* InAl3P3As [Cm], (010) surface, 4.0 Å film: DFT-HSE06 surface energy σ 0.68 J/m²
* ScHfGe4 [Amm2], (010) face, 7.6 Å film: DFT-HSE06 (remark: doubtful: it includes the strain energy of another functional's geometry) surface energy σ 1.68 J/m²